First-principles data

We ran r2SCAN+rVV10 on Hf0.5Zr0.5O2 + 6.25 at.% B (cation basis), orthorhombic Pbca, antipolar, with 1.56% of O sites empty to balance the dopant charge (unstressed, disorder represented by a single Hf15Zr15B2O63 quasirandom cell) and found that its average QTAIM atomic charge of B is 2.42 e, its average QTAIM atomic charge of Hf is 2.73 e, its average QTAIM atomic charge of Zr is 2.69 e and its average QTAIM atomic charge of O is -1.37 e.